Computed values

At the PET-OMAD-S (machine-learned potential) level, Li2BaGeS4 (space group No. 121) shows a cell volume per atom of 22 Å3/atom. At the DFT-r2SCAN level, Cd6S5Te (space group No. 146) (uniaxial [1-100] strain of +0.5%) shows a cell volume per atom of 27 Å3/atom.